Relaxed structures from a DFT study of these cases:
- O on N's site with added H near the interface of Al2O3 on GaN(0001)
- O on N's site near the interface of Al2O3 on GaN(0001)

They can include metastable forms and reference structures, such as a clean host or a free molecule. Learned potentials proposed many of the starting structures, and made any amorphous part.

A periodic cell (Al52Ga75H5N74O80, charge +1, net moment 1 μB), relaxed in r2SCAN:
286
Lattice="11.4785 0 0 -0.4415 11.47 0 -0.3313 -0.3754 23.6772" pbc="T T T"
N 7.861 5.498 0.039
N 0.795 10.087 0.035
N 8.739 2.459 0.108
N 2.526 4.007 0.08
N 10.953 4.787 0.125
N 6.539 0.173 0.228
N 0.336 1.688 0.188
N 4.749 6.265 0.17
N 6.964 8.554 0.15
N 3.906 9.365 0.187
N 1.685 7.062 0.254
N 10.044 7.833 0.293
N 9.155 10.889 0.282
Ga 5.161 1.485 0.664
Ga 2.16 2.194 0.692
Ga 7.354 3.739 0.667
Ga 4.314 4.468 0.744
Ga 2.546 10.627 0.736
Ga 8.3 0.732 0.842
Ga 10.474 3.009 0.76
Ga 1.224 5.243 0.795
Ga 9.574 6.005 0.797
Ga 6.557 6.751 0.767
Ga 3.484 7.574 0.811
Ga 0.341 8.359 0.826
Ga 5.67 9.829 0.819
Ga 10.966 11.336 0.789
Ga 8.684 9.085 0.88
N 5.188 1.443 2.66
N 2.114 2.201 2.67
N 10.502 2.972 2.719
N 7.396 3.731 2.673
N 4.309 4.49 2.713
N 1.229 5.265 2.748
N 6.532 6.788 2.732
N 2.541 10.621 2.705
N 10.954 11.374 2.735
N 8.289 0.691 2.773
N 9.612 6.016 2.753
N 3.44 7.564 2.754
N 0.354 8.332 2.767
N 8.724 9.091 2.806
N 5.65 9.856 2.759
Ga 3.437 0.933 3.328
Ga 0.354 1.695 3.344
Ga 5.642 3.214 3.324
Ga 2.554 3.973 3.339
Ga 4.766 6.274 3.349
Ga 6.509 0.185 3.358
Ga 8.723 2.483 3.357
Ga 10.937 4.749 3.367
Ga 7.839 5.498 3.354
Ga 1.676 7.053 3.375
Ga 10.057 7.805 3.382
Ga 6.957 8.569 3.398
Ga 3.872 9.36 3.361
Ga 0.797 10.115 3.393
Ga 9.18 10.885 3.389
N 6.519 0.18 5.312
N 3.428 0.931 5.293
N 0.348 1.689 5.307
N 8.736 2.467 5.318
N 5.643 3.223 5.292
N 2.543 3.98 5.321
N 10.945 4.747 5.344
N 7.853 5.514 5.312
N 4.762 6.287 5.31
N 1.667 7.046 5.344
N 10.063 7.804 5.339
N 6.968 8.585 5.345
N 3.868 9.354 5.319
N 0.785 10.104 5.343
N 9.186 10.879 5.342
Ga 5.189 1.444 5.94
Ga 2.105 2.187 5.947
Ga 7.407 3.735 5.944
Ga 4.323 4.499 5.916
Ga 1.23 5.263 5.879
Ga 6.535 6.794 5.943
Ga 3.444 7.568 5.938
Ga 11.389 -0.087 5.984
Ga 8.288 0.676 5.953
Ga 10.503 2.951 5.951
Ga 9.609 6.025 5.958
Ga 0.339 8.325 5.976
Ga 8.745 9.091 5.968
Ga 5.637 9.868 5.95
Ga 2.546 10.625 5.965
N -0.074 -0.097 7.945
N 8.292 0.661 7.909
N 5.176 1.448 7.89
N 2.105 2.186 7.907
N 10.5 2.94 7.909
N 7.411 3.74 7.899
N 4.299 4.515 7.867
O 1.233 5.293 7.918
N 9.627 6.013 7.917
N 6.546 6.81 7.891
N 3.429 7.563 7.893
N 0.344 8.302 7.934
N 8.769 9.084 7.921
N 5.633 9.877 7.9
N 2.531 10.62 7.917
Ga 8.718 2.438 8.539
Ga 5.637 3.228 8.503
Ga 4.778 6.299 8.492
Ga 6.98 8.616 8.515
Ga 3.872 9.366 8.537
Ga 6.512 0.197 8.553
Ga 3.433 0.914 8.58
Ga 0.347 1.663 8.632
Ga 2.616 3.919 8.566
Ga 10.834 4.706 8.613
Ga 7.839 5.526 8.56
Ga 1.699 7.131 8.593
Ga 10.061 7.788 8.594
Ga 0.788 10.088 8.614
Ga 9.193 10.874 8.579
H 0.773 3.49 9.393
N 5.635 3.254 10.426
N 4.785 6.324 10.409
N 6.987 8.67 10.445
N 6.487 0.25 10.498
N 3.399 0.924 10.532
N 8.745 2.451 10.475
N 2.62 3.984 10.513
N 7.813 5.535 10.52
N 1.696 7.019 10.541
N 10.067 7.754 10.542
N 3.851 9.372 10.474
N 9.216 10.884 10.523
N 0.343 1.616 10.643
N 10.864 4.756 10.573
N 0.802 10.009 10.574
Ga 1.227 5.216 11.024
Ga 7.397 3.718 11.053
Ga 4.406 4.566 11.084
Ga 6.513 6.877 11.076
Ga 3.497 7.588 11.091
Ga 8.767 9.112 11.1
Ga 5.631 9.925 11.067
Ga 8.279 0.666 11.18
Ga 5.15 1.519 11.17
Ga 2.127 2.199 11.222
Ga 10.471 2.913 11.168
Ga 2.537 10.608 11.209
Ga 9.517 6.039 11.3
Ga 0.333 8.235 11.263
Ga -0.516 11.251 11.311
H 8.314 0.612 12.712
O 1.107 5.036 12.841
O 6.579 7.397 12.835
O 4.786 1.942 12.938
O 7.319 3.366 12.87
O 4.786 4.786 12.919
O 3.875 7.509 12.888
O 9.074 8.96 12.923
O 5.322 10.008 12.876
O 1.839 2.465 13.044
O 10.395 3.011 13.087
O 9.025 6.135 13.142
O -0.25 10.697 13.098
O 2.549 10.835 13.083
O 0.23 7.846 13.155
Al 8.134 7.679 13.676
Al 5.607 3.306 13.75
Al 0.51 3.599 13.807
Al 5.29 8.399 13.814
Al 8.72 2.907 13.898
Al 4.035 6.072 13.923
Al 4.154 10.915 13.948
Al 0.845 6.384 13.953
Al 10.565 9.196 14.086
Al 1.132 11.129 14.311
Al 2.849 2.397 14.527
O 8.66 1.33 14.748
O -0.281 5.228 14.829
O 2.437 6.195 14.763
Al 9.343 5.742 14.926
O 6.964 8.633 14.856
O 5.545 0.481 15.01
O 4.126 3.596 14.991
O 4.245 9.434 14.974
O 5.084 6.872 15.061
O 9.655 7.631 15.101
O 3.062 0.732 15.201
O 0.426 0.78 15.18
O 6.665 2.981 15.22
O 8.979 4.025 15.188
O 0.709 9.611 15.229
O 9.441 10.25 15.22
Al 10.151 0.506 15.374
O 1.37 3.141 15.359
Al 7.033 1.176 15.596
O 7.529 5.952 15.649
Al 7.959 9.65 15.95
Al 6.502 7.328 16.132
Al 7.461 4.23 16.291
Al 4.511 0.846 16.503
Al 2.43 6.503 16.51
Al 0.63 1.984 16.641
Al -0.151 5.083 16.64
O 7.257 11.104 16.567
Al 4.339 3.967 16.724
Al 4.074 9.171 16.666
O 10.329 1.461 16.838
O 2.597 8.224 16.848
O 0.743 6.535 16.871
Al 0.974 9.085 16.891
O 9.733 5.834 16.956
Al 9.62 7.619 17.03
O 7.968 8.276 17.083
O 6.152 1.454 17.209
O 3.809 2.37 17.271
O 5.918 4.531 17.361
O 3.221 5.215 17.412
O 5.33 8.064 17.352
O 10.762 8.914 17.438
O 0.011 3.572 17.508
O 3.982 10.764 17.464
O 8.503 3.83 17.773
Al 9.552 2.465 18.031
Al 7.143 0.378 18.087
O 1.515 1.399 18.12
O 1.553 9.856 18.472
Al 9.057 5.368 18.7
O 8.492 1.196 18.764
Al 3.288 2.32 18.961
O 9.693 7.226 19.002
Al 5.07 7.683 19.066
Al 10.269 9.317 19.119
Al 1.533 -0.02 19.206
Al 5.887 4.641 19.192
O 5.905 10.803 19.258
O -0.631 11.031 19.309
Al 0.309 3.479 19.387
O 2.133 3.681 19.356
O 10.704 4.968 19.45
Al 2.924 5.325 19.376
O 4.644 6.015 19.418
O 3.746 8.819 19.429
O 8.679 10.13 19.36
Al 4.092 10.659 19.366
O 10.563 2.207 19.5
O 1.668 6.646 19.45
O 3.393 0.608 19.604
Al 9.862 0.511 19.683
O 4.802 3.274 19.663
O 7.529 5.212 19.704
Al 1.941 8.45 19.65
Al -0.2 6.674 19.821
O 6.498 8.098 19.939
Al 7.11 9.693 19.868
O 0.111 8.509 20.08
O 1.579 -0.28 21.139
O 6.728 2.087 21.341
O 0.532 3.627 21.314
O 3.039 5.143 21.305
O 3.978 10.625 21.329
O 9.323 0.635 21.416
Al 5.235 2.941 21.544
O 5.801 4.772 21.532
O 2.037 8.648 21.473
O 3.403 2.29 21.556
O 8.959 3.86 21.581
Al 7.598 5.133 21.644
O 10.783 6.322 21.562
O 7.238 9.761 21.639
Al 3.164 0.461 21.673
O 8.019 6.921 21.727
O 4.829 7.643 21.745
O 10.024 9.265 21.742
Al 0.474 9.592 21.762
Al 8.344 2.135 21.894
Al 2.232 3.646 21.863
Al 10.604 4.522 21.916
Al 6.63 8.07 21.886
Al 4.476 5.898 21.982
Al 3.663 9.005 22.007
Al 9.626 7.529 22.142
Al 8.762 10.48 22.139
H -0.017 1.292 22.844
H 6.243 -0.233 22.884
H 1.35 6.713 22.91
N 5.26 2.866 23.65
N 3.092 0.512 23.651

A periodic cell (Al52Ga75H5N74O80, charge +2), relaxed in r2SCAN:
286
Lattice="11.4785 0 0 -0.4415 11.47 0 -0.3313 -0.3754 23.6772" pbc="T T T"
N 7.857 5.501 0.038
N 0.793 10.089 0.037
N 8.737 2.461 0.108
N 2.524 4.008 0.073
N 10.95 4.789 0.127
N 6.961 8.557 0.15
N 6.537 0.174 0.225
N 0.335 1.69 0.188
N 4.746 6.267 0.171
N 3.904 9.366 0.187
N 1.682 7.064 0.253
N 10.042 7.836 0.294
N 9.154 10.893 0.284
Ga 5.159 1.486 0.658
Ga 2.158 2.197 0.685
Ga 7.351 3.741 0.661
Ga 4.312 4.469 0.738
Ga 2.544 10.629 0.732
Ga 8.297 0.735 0.838
Ga 10.472 3.01 0.757
Ga 1.224 5.245 0.788
Ga 9.57 6.008 0.793
Ga 6.554 6.754 0.763
Ga 3.481 7.576 0.809
Ga 0.34 8.359 0.824
Ga 5.668 9.831 0.815
Ga 10.965 11.339 0.786
Ga 8.681 9.088 0.876
N 5.187 1.446 2.657
N 2.113 2.205 2.668
N 10.502 2.976 2.719
N 7.395 3.734 2.67
N 4.309 4.494 2.71
N 1.229 5.268 2.745
N 6.531 6.793 2.729
N 2.542 10.624 2.703
N 10.955 11.378 2.736
N 8.287 0.695 2.771
N 9.611 6.021 2.752
N 3.438 7.567 2.755
N 0.354 8.333 2.767
N 8.723 9.095 2.804
N 5.649 9.859 2.758
Ga 3.437 0.936 3.32
Ga 0.354 1.699 3.338
Ga 8.722 2.487 3.347
Ga 5.643 3.217 3.314
Ga 2.555 3.977 3.328
Ga 7.838 5.503 3.344
Ga 4.766 6.278 3.339
Ga 6.508 0.189 3.351
Ga 10.936 4.755 3.355
Ga 1.676 7.054 3.37
Ga 10.057 7.81 3.373
Ga 6.956 8.573 3.391
Ga 3.872 9.363 3.355
Ga 0.799 10.116 3.383
Ga 9.177 10.888 3.377
N 6.521 0.185 5.31
N 3.431 0.934 5.29
N 0.35 1.695 5.312
N 8.737 2.473 5.313
N 5.645 3.227 5.288
N 2.547 3.988 5.317
N 10.945 4.758 5.339
N 7.853 5.52 5.306
N 4.764 6.294 5.304
N 1.667 7.044 5.35
N 10.065 7.813 5.336
N 6.969 8.592 5.342
N 3.868 9.358 5.318
N 0.789 10.103 5.338
N 9.185 10.883 5.336
Ga 8.29 0.683 5.939
Ga 5.192 1.449 5.929
Ga 2.117 2.197 5.931
Ga 10.5 2.966 5.934
Ga 7.408 3.742 5.931
Ga 4.329 4.507 5.9
Ga 1.23 5.26 5.867
Ga 9.606 6.036 5.942
Ga 6.536 6.801 5.93
Ga 3.445 7.571 5.93
Ga 5.638 9.873 5.939
Ga 11.39 -0.092 5.952
Ga 0.341 8.326 5.968
Ga 8.745 9.097 5.956
Ga 2.549 10.63 5.954
N -0.072 -0.111 7.931
N 8.304 0.672 7.906
N 5.178 1.453 7.886
N 2.106 2.212 7.901
N 10.52 2.972 7.903
N 7.421 3.748 7.889
N 4.314 4.525 7.855
N 9.619 6.034 7.904
N 6.549 6.82 7.883
N 3.428 7.565 7.89
N 0.351 8.301 7.937
N 8.771 9.096 7.92
N 5.633 9.883 7.894
N 2.531 10.629 7.916
O 1.224 5.256 7.963
Ga 6.518 0.203 8.536
Ga 0.343 1.659 8.494
Ga 8.731 2.453 8.521
Ga 5.648 3.235 8.484
Ga 7.839 5.536 8.547
Ga 4.785 6.309 8.48
Ga 6.979 8.623 8.499
Ga 3.873 9.371 8.528
Ga 3.432 0.925 8.566
Ga 2.646 3.928 8.553
Ga 10.822 4.737 8.595
Ga 1.704 7.123 8.588
Ga 10.062 7.799 8.583
Ga 0.797 10.086 8.599
Ga 9.195 10.881 8.558
H 0.738 2.881 10.186
N 5.631 3.26 10.408
N 4.796 6.331 10.401
N 6.988 8.677 10.434
N 6.509 0.245 10.486
N 3.43 0.904 10.526
N 0.423 1.944 10.481
N 8.722 2.457 10.462
N 2.619 3.981 10.5
N 10.877 4.773 10.545
N 7.823 5.543 10.511
N 1.712 7.016 10.54
N 10.073 7.77 10.537
N 3.855 9.374 10.468
N 9.232 10.903 10.526
N 0.818 10.007 10.58
Ga 7.38 3.736 11.043
Ga 1.236 5.22 11.025
Ga 5.19 1.516 11.148
Ga 4.408 4.577 11.07
Ga 6.52 6.879 11.07
Ga 3.513 7.592 11.088
Ga 8.745 9.093 11.1
Ga 5.633 9.927 11.061
Ga 8.274 0.683 11.187
Ga 10.381 2.987 11.196
Ga 2.561 10.602 11.226
Ga 2.289 2.201 11.304
Ga 9.526 6.05 11.291
Ga 0.347 8.191 11.271
Ga -0.575 10.999 11.395
H 8.336 0.606 12.715
O 1.095 5.022 12.837
O 6.595 7.402 12.825
O 4.774 1.945 12.898
O 7.305 3.36 12.852
O 4.773 4.779 12.911
O 3.889 7.519 12.881
O 9.088 8.966 12.921
O 5.33 10.013 12.869
O 1.829 2.442 13.063
O 10.372 3.004 13.089
O 9.044 6.137 13.137
O 2.549 10.832 13.096
O 0.239 7.833 13.158
O -0.248 10.685 13.152
Al 5.59 3.296 13.744
Al 8.145 7.678 13.679
Al 0.486 3.603 13.821
Al 5.307 8.401 13.816
Al 8.677 2.903 13.921
Al 4.047 6.079 13.911
Al 4.164 10.907 13.947
Al 0.854 6.372 13.962
Al 10.564 9.161 14.147
Al 1.151 11.119 14.372
Al 2.824 2.389 14.568
O 8.651 1.314 14.746
O 2.453 6.181 14.747
O -0.274 5.215 14.832
O 6.972 8.633 14.849
Al 9.35 5.74 14.934
O 5.527 0.503 15
O 4.129 3.565 14.992
O 4.266 9.437 14.975
O 5.095 6.871 15.052
O 9.662 7.637 15.099
O 3.043 0.719 15.219
O 0.423 0.766 15.209
O 6.685 2.978 15.196
O 8.98 4.026 15.189
O 0.704 9.581 15.243
O 9.436 10.249 15.237
Al 10.144 0.507 15.394
O 1.354 3.136 15.359
Al 7.026 1.17 15.598
O 7.537 5.957 15.64
Al 7.95 9.651 15.959
Al 6.505 7.327 16.134
Al 7.456 4.235 16.288
Al 4.505 0.848 16.513
Al 2.452 6.511 16.492
O 7.237 11.101 16.567
Al 0.617 1.998 16.664
Al 4.33 3.961 16.727
Al -0.131 5.114 16.652
Al 4.088 9.177 16.671
O 10.312 1.504 16.831
O 0.747 6.602 16.804
O 2.624 8.223 16.839
Al 0.968 9.016 16.901
O 9.743 5.838 16.95
Al 9.608 7.618 17.054
O 7.959 8.271 17.081
O 6.147 1.463 17.203
O 3.795 2.366 17.274
O 5.912 4.529 17.349
O 3.203 5.207 17.399
O 5.336 8.062 17.35
O 10.746 8.914 17.444
O 0.055 3.606 17.513
O 3.988 10.767 17.467
O 8.494 3.842 17.77
Al 9.516 2.465 18.044
Al 7.125 0.378 18.091
O 1.505 1.401 18.13
O 1.544 9.835 18.466
Al 9.052 5.37 18.707
O 8.479 1.19 18.766
Al 3.287 2.319 18.974
O 9.681 7.217 19
Al 5.069 7.682 19.067
Al 10.27 9.331 19.125
Al 1.534 -0.03 19.199
Al 5.882 4.642 19.189
O 5.9 10.802 19.263
O -0.634 11.04 19.306
Al 0.307 3.482 19.388
O 2.135 3.681 19.369
O 10.699 4.971 19.449
Al 2.917 5.327 19.378
O 4.637 6.013 19.402
O 1.652 6.644 19.43
O 3.742 8.815 19.428
O 8.676 10.133 19.357
Al 4.089 10.654 19.375
O 10.549 2.217 19.489
O 3.388 0.6 19.598
Al 9.858 0.514 19.686
O 4.805 3.27 19.656
O 7.521 5.213 19.702
Al 1.937 8.446 19.655
Al -0.212 6.675 19.831
O 6.496 8.1 19.938
Al 7.109 9.694 19.872
O 0.101 8.506 20.084
O 1.578 -0.288 21.135
O 6.726 2.085 21.339
O 0.525 3.626 21.312
O 3.033 5.152 21.302
O 3.972 10.622 21.33
O 9.323 0.638 21.416
O 3.401 2.289 21.546
Al 5.234 2.94 21.542
O 5.794 4.773 21.529
O 2.032 8.639 21.474
O 8.954 3.862 21.579
Al 7.592 5.134 21.643
O 10.776 6.322 21.566
O 7.236 9.763 21.641
Al 3.159 0.458 21.672
O 8.015 6.922 21.727
O 4.826 7.641 21.742
O 10.02 9.267 21.744
Al 0.471 9.59 21.765
Al 8.341 2.138 21.895
Al 2.229 3.648 21.852
Al 10.598 4.522 21.918
Al 6.627 8.072 21.885
Al 4.471 5.899 21.985
Al 3.659 9.001 22.007
Al 9.62 7.531 22.144
Al 8.76 10.484 22.141
H -0.02 1.294 22.843
H 6.242 -0.232 22.881
H 1.35 6.717 22.909
N 3.09 0.513 23.649
N 5.258 2.867 23.646

A periodic cell (Al52Ga75H5N74O80, charge +1, net moment 1 μB), relaxed in r2SCAN:
286
Lattice="11.4785 0 0 -0.4415 11.47 0 -0.3313 -0.3754 23.6772" pbc="T T T"
N 7.868 5.499 0.039
N 0.8 10.092 0.034
N 8.748 2.46 0.109
N 2.533 4.008 0.079
N 10.96 4.789 0.127
N 6.549 0.176 0.227
N 0.341 1.69 0.186
N 4.759 6.267 0.16
N 6.971 8.556 0.15
N 3.914 9.37 0.181
N 1.691 7.065 0.253
N 10.049 7.833 0.29
N 9.162 10.891 0.284
Ga 5.167 1.485 0.662
Ga 2.165 2.192 0.684
Ga 7.363 3.739 0.667
Ga 4.326 4.47 0.732
Ga 2.552 10.629 0.733
Ga 8.308 0.735 0.846
Ga 10.481 3.011 0.763
Ga 1.232 5.245 0.795
Ga 9.581 6.006 0.798
Ga 6.565 6.752 0.765
Ga 3.496 7.578 0.798
Ga 0.344 8.364 0.819
Ga 5.679 9.832 0.816
Ga 10.972 11.341 0.792
Ga 8.691 9.087 0.881
N 5.195 1.443 2.657
N 2.119 2.195 2.66
N 10.512 2.976 2.723
N 7.411 3.73 2.672
N 4.331 4.492 2.698
N 6.544 6.789 2.73
N 3.459 7.571 2.738
N 2.548 10.623 2.703
N 10.961 11.381 2.739
N 8.299 0.696 2.776
N 1.242 5.268 2.753
N 9.622 6.016 2.756
N 0.356 8.341 2.758
N 8.734 9.093 2.808
N 5.663 9.86 2.756
Ga 3.444 0.935 3.329
Ga 5.658 3.212 3.319
Ga 2.581 3.961 3.31
Ga 4.776 6.276 3.341
Ga 1.692 7.075 3.344
Ga 6.518 0.189 3.357
Ga 0.361 1.701 3.353
Ga 8.736 2.486 3.367
Ga 10.944 4.75 3.372
Ga 7.848 5.498 3.357
Ga 10.065 7.804 3.385
Ga 6.967 8.572 3.398
Ga 3.884 9.367 3.354
Ga 0.803 10.12 3.392
Ga 9.187 10.886 3.393
N 6.528 0.184 5.31
N 3.432 0.935 5.297
N 0.353 1.698 5.321
N 8.756 2.471 5.329
N 5.665 3.216 5.285
N 2.586 3.961 5.279
N 7.861 5.51 5.316
N 4.77 6.29 5.302
N 1.691 7.079 5.301
N 10.07 7.798 5.344
N 6.977 8.587 5.345
N 3.881 9.368 5.31
N 0.788 10.108 5.343
N 9.193 10.878 5.346
N 10.974 4.754 5.365
Ga 1.296 5.277 5.752
Ga 5.195 1.444 5.94
Ga 4.354 4.495 5.906
Ga 6.543 6.797 5.942
Ga 3.462 7.584 5.928
Ga 5.649 9.874 5.949
Ga -0.085 -0.083 5.989
Ga 8.296 0.678 5.957
Ga 2.111 2.194 5.953
Ga 10.515 2.96 5.993
Ga 7.421 3.731 5.953
Ga 9.615 6.02 5.978
Ga 0.347 8.324 5.967
Ga 8.753 9.089 5.975
Ga 2.552 10.628 5.962
O 1.717 5.401 7.731
N -0.077 -0.094 7.95
N 8.278 0.638 7.912
N 5.168 1.443 7.892
N 2.085 2.212 7.924
N 7.427 3.725 7.911
N 4.387 4.503 7.856
N 9.535 6.021 7.931
N 6.525 6.826 7.888
N 3.474 7.617 7.883
N 0.342 8.29 7.93
N 8.773 9.079 7.928
N 5.645 9.886 7.897
N 2.526 10.624 7.916
N 10.468 2.903 7.957
H 0.769 5.124 8.142
Ga 5.67 3.208 8.513
Ga 4.773 6.309 8.489
Ga 6.98 8.62 8.52
Ga 3.892 9.396 8.54
Ga 6.502 0.192 8.561
Ga 3.419 0.915 8.579
Ga 0.334 1.669 8.648
Ga 8.697 2.396 8.564
Ga 2.742 3.88 8.567
Ga 7.775 5.53 8.575
Ga 1.764 7.223 8.606
Ga 10.054 7.768 8.604
Ga 0.778 10.09 8.61
Ga 9.19 10.867 8.584
Ga 10.61 4.66 8.744
N 5.608 3.245 10.439
N 4.757 6.318 10.409
N 6.461 0.243 10.507
N 3.379 0.921 10.531
N 8.71 2.425 10.501
N 2.574 3.979 10.48
N 7.774 5.528 10.537
N 1.676 7.009 10.534
N 6.97 8.665 10.451
N 3.835 9.368 10.477
N 9.202 10.876 10.529
N 0.324 1.623 10.637
N 10.047 7.734 10.552
N 0.786 10.001 10.57
N 10.776 4.709 10.673
Ga 1.163 5.196 10.987
Ga 7.372 3.708 11.069
Ga 4.367 4.561 11.085
Ga 6.482 6.875 11.087
Ga 3.477 7.584 11.1
Ga 8.754 9.103 11.104
Ga 5.612 9.919 11.081
Ga 8.251 0.641 11.2
Ga 5.123 1.512 11.183
Ga 2.101 2.2 11.204
Ga 10.435 2.869 11.217
Ga 2.52 10.603 11.208
Ga 9.475 6.029 11.34
Ga 0.312 8.226 11.262
Ga -0.527 11.249 11.308
H 8.278 0.561 12.731
O 1.107 5.026 12.822
O 6.552 7.407 12.843
O 7.306 3.356 12.885
O 4.77 4.783 12.915
O 3.856 7.511 12.895
O 9.058 8.953 12.929
O 5.295 10.015 12.887
O 4.751 1.945 12.956
O 1.834 2.459 13.029
O 10.389 2.969 13.131
O -0.265 10.691 13.095
O 2.53 10.827 13.079
O 8.985 6.136 13.169
O 0.216 7.834 13.151
Al 8.107 7.683 13.687
Al 5.599 3.306 13.761
Al 0.514 3.59 13.805
Al 5.267 8.409 13.824
Al 8.706 2.905 13.925
Al 4.026 6.07 13.924
Al 0.842 6.371 13.938
Al 4.126 10.93 13.965
Al 10.551 9.186 14.09
Al 1.118 11.112 14.306
Al 2.869 2.382 14.495
O 8.655 1.324 14.76
O -0.283 5.226 14.826
O 2.427 6.186 14.761
Al 9.332 5.749 14.942
O 6.949 8.637 14.866
O 5.551 0.48 15.016
O 4.129 3.595 14.993
O 4.226 9.441 14.984
O 5.069 6.875 15.068
O 9.646 7.636 15.11
O 3.081 0.716 15.183
O 0.434 0.766 15.188
O 6.665 2.979 15.229
O 8.97 4.032 15.202
O 0.699 9.595 15.225
O 9.434 10.251 15.223
O 1.387 3.126 15.346
Al 10.154 0.506 15.375
Al 7.034 1.173 15.607
O 7.517 5.955 15.666
Al 7.954 9.651 15.957
Al 6.49 7.331 16.14
Al 7.452 4.231 16.302
Al 4.516 0.847 16.508
Al 2.427 6.504 16.506
Al 0.64 1.988 16.636
Al -0.15 5.093 16.639
O 7.254 11.103 16.579
Al 4.333 3.966 16.726
Al 4.068 9.174 16.676
O 10.334 1.475 16.83
O 0.739 6.55 16.869
O 2.596 8.222 16.852
Al 0.967 9.069 16.888
O 9.731 5.837 16.957
Al 9.611 7.623 17.038
O 7.961 8.28 17.091
O 6.153 1.455 17.218
O 3.809 2.367 17.273
O 5.912 4.528 17.368
O 3.216 5.216 17.412
O 5.324 8.067 17.359
O 10.754 8.918 17.44
O 0.031 3.582 17.502
O 3.984 10.768 17.473
O 8.503 3.831 17.779
Al 9.552 2.466 18.029
Al 7.144 0.38 18.096
O 1.519 1.401 18.119
O 1.55 9.852 18.467
Al 9.058 5.369 18.703
O 8.498 1.197 18.765
Al 3.291 2.32 18.963
O 9.691 7.224 19.005
Al 5.07 7.685 19.073
Al 10.273 9.324 19.122
Al 1.537 -0.021 19.201
Al 5.888 4.64 19.199
O 5.909 10.805 19.266
O -0.627 11.036 19.309
Al 0.314 3.482 19.381
O 2.138 3.682 19.359
O 10.708 4.969 19.445
Al 2.924 5.328 19.375
O 4.644 6.016 19.422
O 1.667 6.648 19.449
O 3.746 8.822 19.433
O 8.683 10.134 19.364
Al 4.096 10.662 19.371
O 10.567 2.211 19.494
O 3.394 0.608 19.605
Al 1.941 8.452 19.649
Al 9.868 0.515 19.685
O 4.806 3.27 19.665
O 7.53 5.214 19.705
Al -0.199 6.675 19.82
O 6.502 8.099 19.939
Al 7.115 9.693 19.87
O 0.111 8.51 20.08
O 1.582 -0.28 21.137
O 6.736 2.086 21.34
O 0.536 3.628 21.312
O 3.041 5.147 21.304
O 3.982 10.629 21.329
O 9.331 0.638 21.417
Al 5.242 2.938 21.544
O 5.806 4.77 21.528
O 2.039 8.65 21.472
O 3.407 2.291 21.556
O 8.965 3.861 21.581
Al 7.603 5.133 21.643
O 10.786 6.322 21.561
O 7.243 9.762 21.641
Al 3.166 0.462 21.671
O 8.023 6.921 21.727
O 4.834 7.646 21.741
O 10.028 9.266 21.744
Al 0.477 9.595 21.762
Al 8.351 2.137 21.896
Al 2.236 3.648 21.859
Al 10.61 4.523 21.917
Al 6.635 8.072 21.886
Al 4.482 5.899 21.973
Al 3.667 9.007 22.002
Al 9.629 7.529 22.14
Al 8.767 10.483 22.14
H -0.019 1.293 22.842
H 6.255 -0.228 22.883
H 1.354 6.712 22.909
N 3.099 0.512 23.647
N 5.271 2.864 23.645
